Simulation summary

ZrGaAl2 [I4/mmm, No. 139] by rVV10 -> average volume per atom 17.8 Å^3/atom
TiWS3Se [P3m1, No. 156] by rVV10 -> enthalpy of formation -0.98 eV atom⁻¹
LaCuSi2 [R-3m, No. 166] by PBEsol (remark: without LO-TO splitting) -> ω_max(Γ) 294 1/cm
Na3InI6 [R-3, No. 148] by PBEsol -> hole eff. mass (directional harmonic avg.) 0.648 mₑ, Hill shear modulus 5.31 GPa, VRH Young's modulus 14.04 GPa, c11 17.12 GPa, c12 7.78 GPa, c13 12.54 GPa